According to HSE06 on r2SCAN geometries, a Ga atom (neighbours O at 1.80, 1.82, 1.91 and 1.92 Å; nearest metal In at 3.10 Å; 4.67 Å from the defect) at an O vacancy (charge +1; the missing O was bonded to 1 In, 1 Ga and 2 Zn; nearest metals In at 1.9 Å, Zn at 2.3 Å, Zn at 2.4 Å, Ga at 2.7 Å and Zn at 3.6 Å) in low-density a-InGaZnO4 (ρ = 5.24 g/cm³) (remark: a learned potential made the glass; this form is never the stable one in HSE06) has a s-like net spin within the atom's PAW radius of 0.005 electrons, a p-orbital spin population in the atom's PAW sphere of 0.004 electrons and a d-orbital spin population in the atom's PAW sphere of 0.001 electrons.